Calculations on Cs₂InAuBr₆ [Fm3̄m] with PBEsol yield a volume per atom of 32.5 Å³/atom.